Computed values

When the reaction O-H* + (O)2GaMe* → (O)3Ga* + CH4 (later ligand exchange; following O-H* + GaMe3 → O-GaMe2* + CH4 and then O-H* + O-GaMe2* → (O)2GaMe* + CH4; the grafted Ga is bonded to two O and one OH of the surface) on hydroxylated α-phase Al2O3(0001) at 15.3 bridging OH per nm² (1.37 nm² cell) is calculated with HSE06-D3(BJ)//r²SCAN+rVV10, the slab LUMO energy relative to vacuum after the reaction step (any gaseous product removed) is -0.83 eV.
We ran HSE06-D3(BJ)//r²SCAN+rVV10 on the etch step (*N)2(*NH)SiH + HF(g) + HF(g) → (*N)2SiHF···*NH2 + HF(g) (HF adding across the Si-N back bond (to *NH), with a second HF as the proton's relay) on β-Si3N4(0001) surface with 6.0 Si-H and 6.0 NH groups per nm² (1.50 nm² cell) and found that its lowest unoccupied energy level of the slab relative to vacuum after the reaction step and removal of any gaseous product is -1.07 eV.
When the reaction O-H* + O-B(OiPr)2* → (O)2B(OiPr)* + iPrOH (later ligand exchange; following O-H* + B(OiPr)3 → O-B(OiPr)2* + iPrOH; the grafted B is bonded to one O of the surface) on OH-functionalized amorphous SiO2 (4.1 groups/nm²) (1.45 nm² cell) is calculated with HSE06-D3(BJ)//r²SCAN+rVV10 (remark: one patch of a glass that a learned potential made), the slab LUMO energy relative to vacuum after the reaction step (any gaseous product removed) is -1.36 eV.
When the etch step (*Ge)SiH(OH)2 + HF(g) → *GeH + SiHF(OH)2(g) (HF breaking the last Si-Ge back bond) on Ge(111), with one H on each top Ge atom (1.25 nm² cell) is calculated with r²SCAN+rVV10 (remark: its k-points omit Γ, so the gap may be too wide), the lowest unoccupied energy level of the slab relative to vacuum after the reaction step and removal of any gaseous product is -3.21 eV.